DFT results

1. PbGeO4 [Pmn21], neutral Ge-on-Pb antisite, 24-atom cell, from the pure elements: PET-OMat-S (machine-learned potential) formation energy E_f -2.2 eV
2. sodium lithium chloride (NaLi3Cl4) [Pm-3m]: rev-vdW-DF2 volume 18 Å^3/atom
3. Bi2Sb2SeTe5 [P2/m], 2D form, number of layers: 2: PBE+D3(BJ) ionisation energy 4.9 eV
4. intermetallic CoIr [P4/nmm]: r²SCAN density of states within about 0.4 eV of the Fermi energy 0.990 states/eV per atom, spin polarisation of the electronic states near the Fermi level -43.41 %, max. atomic spin moment m_s 2.108 μ_B
5. HfSSe, 2D form: PBEsol unit-cell parameter a 3.655 Å, cell length b 18.95 Å, thickness t measured between outermost atomic centres 3.260 Å
6. intermetallic Pt3Pd2 [C2/m]: PBEsol volume 15 Å^3/atom
7. indium aluminum nitride (In5AlN6) [P2/m]: r²SCAN average bond length from In to its 6 closest atoms 2.313 Å
8. Sn2GeSeTe2 [P2_1/m], (010) slab, thickness t = 8.7 Å: HSE06@PBE ionisation energy 4.8 eV